zinc-blende ZnS (space group F-43m) by DFT-LDA -> ΔE relative to the WZ phase -3.27 meV/atom